When an O–Zr defect pair (O_{i}–Zr_{Si}) in alpha-quartz silicon(IV) oxide [P3221] (total magnetic moment 0 μB for q = 0 and 1 μB for q = -1) is calculated with HISS (remark: a lower electronic state was found; such values missed their lab check), the relaxation energy (charge 0, from the geometry of charge -1) is 3.28 eV and the relaxation energy (charge -1, from the geometry of charge 0) is 5.27 eV. When a Si vacancy near the interface of SiO2 on Si(111) (4.9 Å into the Si from interface 1, at a site bonded to 4 Si) is calculated with HSE06 (remark: one site in one model; shallow levels aren't counted; a nearby site is lower; a lower state of another sort isn't counted), the stable charge with the Fermi level at the VBM of Si is 0.00 e and the stable charge with the Fermi level at the CBM of Si is -1 e. When As on Ga's site near the interface of Al2O3 on In0.5Ga0.5As(110) (5.0 Å into the In0.5Ga0.5As from interface 2, the lower (110) face of In0.5Ga0.5As against Al2O3, at a site bonded to 4 As) is calculated with HSE06 (remark: one site in one model; this method missed its lab check), the vertical level above valence band of In0.5Ga0.5As (charge +2 to +1) is 0.31 eV, the relaxation energy after the vertical transition (charge +2 to +1) is 0.20 eV, the vertical level above valence band of In0.5Ga0.5As (charge +1 to +2) is -0.09 eV, the relaxation energy after the vertical transition (charge +1 to +2) is 0.19 eV and the mass-weighted displacement ΔQ between the charge states (+2/+1) is 2.6 amu^½ Å. We ran optB88-vdW//rev-vdW-DF2 on the reaction Hf(NH2)F2* → Hf(NH2)F* + F* on Hf/N-terminated HfN(100) (remark: the same calculation in rev-vdW-DF2 missed its lab check) and found that its activation barrier from the adsorbed reactant is 0.86 eV. We ran r2SCAN on a Ta-on-Mo substitution (Ta_{Mo}) in MoC (molybdenum monocarbide) [P-6m2] (remark: not checked against measurements) and found that its solution energy (against bulk Ta and bulk Mo) is -0.27 eV. When the reaction Al-O + NH3 → Al-NH2 + H-O of one molecule with one Al-O bond in a-LaAlO3 (at a representative 1.81 Å Al–O bond, attacked Al coordinated by 4 O, leaving O by 2 Al and 2 La at 94°, 97° and 158° to the bond) is calculated with PBE0-D3(BJ) on r2SCAN+rVV10 geometries (remark: barely checked against measurements; a learned potential made the glass; other bonds change too; probably about 0.2 eV too low, to judge by coupled cluster on molecules; the search is unsure in glasses with a metal; includes the molecule's move from another atom, where it may react more easily; the attacked bond doesn't fully break), the activation barrier (from the molecule's lowest state beside the bond) is 1.61 eV. When Hf on Si's site near the interface of pseudomorphic Si0.75Ge0.25 on Si(001) (2.1 Å into the Si0.75Ge0.25 from interface 1, at a site bonded to 4 Si, Fermi level at the VBM of Si0.75Ge0.25, against hcp Hf and Si) is calculated with r2SCAN (remark: one site in one model; not checked against measurements), the formation energy (charge 0) is 2.39 eV. When hydroxylated bixbyite Y2O3(111), with 3.1 bridging OH per nm², after adsorbing 2.1 HCl per nm² (1.94 nm² cell) is calculated with r2SCAN+rVV10 (remark: a rebuilt layer, which a real surface needn't reach), the shift of the vacuum level from the unmodified surface (against the potential deep in the slab) is 0.26 eV. We ran PBEsol on polar orthorhombic (Pca21) Hf0.5Zr0.5O2 with Sr on 3.12% of the cation sites and W on 3.12% of the cation sites (stress-free, one quasi-random Hf15Zr15SrWO64 cell, single domain, axis 1 the long one and 3 along the polarization as counted from fluorite) (remark: not checked against measurements) and found that its piezoelectric constant e33 is -1.56 C/m², its piezoelectric constant e31 is -2.05 C/m², its piezoelectric constant e32 is -1.65 C/m², its piezoelectric constant e15 is -0.29 C/m² and its piezoelectric constant e24 is 0.73 C/m². We ran PBEsol on wurtzite Al0.75Sc0.25N with Hf on 6.25% of the cation sites and compensating vacancies on 2.08% of the cation sites ((0001) film at 0% biaxial strain, one quasi-random Al32Sc12Hf3N48 cell, uniform polarization reversal through the layered hexagonal structure) (remark: the same calculation in r2SCAN+rVV10 missed its lab check; real films switch at far lower fields) and found that its intrinsic coercive field from the path's steepest slope (forward) is 16.7 MV/cm and its intrinsic coercive field from the path's steepest slope (backward) is 16.2 MV/cm. We ran HSE06 on r2SCAN geometries on a Ga atom (bonded to 4 O; 2.90 Å from the defect) at interstitial H (charge -1; as H on metal; nearest metals Ga at 1.6 Å, Ga at 2.9 Å, In at 2.9 Å, In at 3.0 Å and Ga at 3.2 Å) in amorphous In-Ga oxide (In:Ga = 3:1) (remark: such values missed their lab check; a learned potential made the glass; usually not the lowest form at this charge) and found that its quadrupole coupling C_Q of ⁷¹Ga is 16.1 MHz. We ran DD-r2SCAN on a F monovacancy (V_{F}) in fluorite calcium difluoride (total magnetic moment 0 μB for q = +1 and 1 μB for q = 0) (remark: such values missed their lab check) and found that its emission width at 0 K (hole capture at charge 0) is 0.65 eV.